Computed values

The reaction Mo(CO)6 → Mo(CO)5* + CO at a full inhibitor layer of 1,2,4-triazole (bound by triazole + NH2* → C2H2N3* + NH3; 3.4 per nm²), less one molecule per cell, on amorphous Si$_{3}$N$_{4}$ with surface densities of 4.3 NH$_{2}$ and 4.3 NH per nm² (1.16 nm² cell) was studied in r2SCAN+rVV10 (remark: one patch of a glass that a learned potential made; the slab has a lower form), where its partial charge of the reacting N atom at the transition state from Bader analysis equals -1.59 e, its partial charge of the reacting Mo atom at the transition state from Bader analysis equals 1.42 e and its partial charge of the reacting C atom at the transition state from Bader analysis equals 1.12 e.